Computed values

TASK run on rhombohedral Ba3La4O9 (R32, No. 155) finished: computed smallest direct gap = 5.018 eV
HSE06 run on chalcopyrite-type ZnSiP2, -3% strain along the [110] axis, no transverse cell relaxation finished: computed smallest direct gap = 1.924 eV, energy relative to the unstrained cell = 10.22 meV/atom, uniaxial stress, positive in tension = -5.712 GPa [lab value: unstrained ZnSiP2 (I-42d): smallest direct gap 2.96 eV (300 K, electroreflectance)]